2H-ScCuO2, substitutional manganese on the scandium site (Mn_{Sc}), 1/8 substitution
functional: TASK
net μ_spin per cell: 4 μB
largest atomic spin magnetic moment: 4.093 μB

Cs2KIrBr6 [Fm-3m], substitutional palladium on the iridium site (Pd_{Ir}), 1/4 substitution
functional: SCAN0
net μ_spin per cell: 1 μB
largest atomic spin magnetic moment: 0.582 μB

Zr4Co7Ge6 [Im-3m], neutral cobalt-on-zirconium antisite (Co_{Zr}), supercell size: 34 atoms
functional: r2SCAN meta-GGA
remark: doubtful
net μ_spin per cell: 12.94 μB

GdVO4 (gadolinium orthovanadate) [I41/amd], substitutional europium on the gadolinium site (Eu_{Gd}), 1/6 substitution
functional: r2SCAN meta-GGA
net μ_spin per cell: 41 μB
largest atomic spin magnetic moment: 6.934 μB

B3 beryllium telluride, substitutional silicon on the tellurium site (Si_{Te}), 1/27 substitution
functional: SOGGA11-X
remark: doubtful
net μ_spin per cell: 2 μB

MgAl2O4 [Cmcm], Au substituting for Mg, 1 in 10
functional: DFT (PBEsol)
net μ_spin per cell: 1 μB
largest atomic spin magnetic moment: 0.473 μB

K2LiSb [Cmcm], neutral interstitial lithium (Li_{i}), supercell size: 32 atoms
functional: DFT (PBEsol)
remark: doubtful
net μ_spin per cell: 0.500 μB
largest atomic spin magnetic moment: 0.031 μB

wolframite-type ScTaO4 [P2/c], Pt substituting for Sc, 25% Pt
functional: PBEsol+SOC
net μ_spin per cell: 0.943 μB
largest atomic spin magnetic moment: 0.509 μB
largest magnitude of the atomic orbital moment μ_L: 0.115 μB

tetragonal PbTiO3 [P4mm], V substituting for Ti, 12.5% V
functional: r²SCAN+rVV10
remark: doubtful: it relaxed to a cell whose proportions differ from the given one's by over 8%
net μ_spin per cell: 1 μB
largest atomic spin magnetic moment: 0.745 μB

zinc blende indium monoarsenide [F-43m], substitutional silicon on the arsenic site (Si_{As}), 1/16 substitution
functional: mBJ
remark: doubtful
net μ_spin per cell: 0.000 μB
largest atomic spin magnetic moment: 0.000 μB

InGa2PAs2 [P3m1], neutral vacancy on the indium sublattice (V_{In}) (site 1 of 2), supercell size: 36 atoms
functional: SCAN+rVV10
remark: doubtful
net μ_spin per cell: 0.287 μB
largest atomic spin magnetic moment: 0.064 μB

UPS [P4/nmm], neutral oxygen at an interstitial site (O_{i}), supercell size: 24 atoms
functional: HSE12
net μ_spin per cell: 18.41 μB
largest atomic spin magnetic moment: 2.388 μB

TiGaF5 [C2/c], La substituting for Ti, 1 in 4
functional: DFT (PBEsol)
remark: doubtful
net μ_spin per cell: 1 μB

ZrSe3 (zirconium triselenide) [P21/m], substitutional cobalt on the selenium site (Co_{Se}) (site 2 of 3), 1/24 substitution
functional: DFT-LDA
remark: doubtful: the moment doesn't fit the electron count, so bands are partly filled on this k-mesh
net μ_spin per cell: 1.996 μB
largest atomic spin magnetic moment: 1.566 μB

Ca3RuO6 [R-3], S substituting for O (site 2 of 2), 1 in 24
functional: r²SCAN0
net μ_spin per cell: 8 μB

In4Al3As6Sb [Cm], neutral vacancy on the arsenic sublattice (V_{As}) (site 2 of 6), supercell size: 42 atoms
functional: r²SCAN+rVV10
remark: doubtful: the moment doesn't fit the electron count, so bands are partly filled on this k-mesh
net μ_spin per cell: 0.877 μB
largest atomic spin magnetic moment: 0.086 μB

SiO2 (silicon(IV) oxide) [Ibam], substitutional iridium on the silicon site (Ir_{Si}) (site 1 of 2), 1/12 substitution
functional: r2SCAN meta-GGA
net μ_spin per cell: 1 μB
largest atomic spin magnetic moment: 0.473 μB

MnRh2S4 [I41/amd], substitutional platinum on the rhodium site (Pt_{Rh}), 1/8 substitution
functional: r2SCAN meta-GGA
remark: doubtful
net μ_spin per cell: 0.223 μB
largest atomic spin magnetic moment: 4.177 μB

SnGeSi4N8 [I-4], neutral vacancy on the tin sublattice (V_{Sn}), supercell size: 56 atoms
functional: r2SCAN meta-GGA
net μ_spin per cell: 4 μB

ZnTiN2 (zinc titanium nitride) [I-42d], neutral fluorine at an interstitial site (F_{i}), supercell size: 40 atoms
functional: DFT (PBEsol)
remark: doubtful
net μ_spin per cell: 0.443 μB
largest atomic spin magnetic moment: 0.037 μB

galena (PbS) [Fm-3m], Er substituting for Pb, 1 in 16
functional: r2SCAN meta-GGA
remark: doubtful
net μ_spin per cell: 2.205 μB
largest atomic spin magnetic moment: 2.545 μB

cubic double perovskite strontium aluminum niobate, substitutional chromium on the niobium site (Cr_{Nb}), 1/4 substitution
functional: DFT (PBEsol)
net μ_spin per cell: 1 μB
largest atomic spin magnetic moment: 0.921 μB

Ba3ZrTi2O9 [Amm2], neutral Zr interstitial, 30-atom cell
functional: DD-PBE0
remark: doubtful
net μ_spin per cell: 0.500 μB
largest atomic spin magnetic moment: 0.136 μB

Cd2Zn2SeTe3 [P3m1], substitutional antimony on the tellurium site (Sb_{Te}) (site 2 of 3), 1/12 substitution
functional: HSEsol
remark: doubtful
net μ_spin per cell: 0.000 μB
largest atomic spin magnetic moment: 0.000 μB

La3MoO6 [R-3], neutral vacancy on the lanthanum sublattice (V_{La}), supercell size: 40 atoms
functional: DFT (PBEsol)
remark: not the ground state
net μ_spin per cell: 9 μB
largest atomic spin magnetic moment: 1.452 μB

α-quartz GeO2 [P3121], Li substituting for Ge, 1 in 9
functional: r²SCAN+rVV10
net μ_spin per cell: 3 μB
largest atomic spin magnetic moment: 0.757 μB

CuAlTe2 (copper aluminium ditelluride) [I-42d], substitutional niobium on the copper site (Nb_{Cu}), 1/8 substitution
functional: DFT (PBEsol)
remark: doubtful: the moment doesn't fit the electron count, so bands are partly filled on this k-mesh
net μ_spin per cell: 3.5 μB
largest atomic spin magnetic moment: 1.625 μB

Mg3MoO6 [R3], substitutional gold on the magnesium site (Au_{Mg}) (site 2 of 3), dopant: Au, 4.76%
functional: MGGAC
net μ_spin per cell: 0.999 μB
largest atomic spin magnetic moment: 0.527 μB

Sr2SnO4 (distrontium stannate) [Cmce], substitutional iridium on the tin site (Ir_{Sn}), 1/4 substitution
functional: vdW-DF2
net μ_spin per cell: 1 μB
largest atomic spin magnetic moment: 0.621 μB

LiLa2FeO6 [R-3], substitutional lutetium on the lanthanum site (Lu_{La}), dopant: Lu, 25%
functional: LDA+U
remark: not the ground state
net μ_spin per cell: 6 μB
largest atomic spin magnetic moment: 2.752 μB

2H-BaNiO3 [P63/mmc], Nb substituting for Ni, 1 in 6
functional: mTASK
net μ_spin per cell: 1 μB
largest atomic spin magnetic moment: 0.502 μB

Mg2Cd3Te5 [Cm], Sb substituting for Cd (site 1 of 3), 1 in 9
functional: optPBE-vdW
net μ_spin per cell: 0.997 μB
largest atomic spin magnetic moment: 0.270 μB